{"formula": "Mg₂Cd₂Zn₃S₇", "sg": "P1, triclinic", "case": "neutral Mgᵢ, 28-atom cell", "xc": "mBJ", "calculated widest gap near the Fermi level [eV]": 1.910, "calculated gap between filled and empty levels [eV]": 1.910}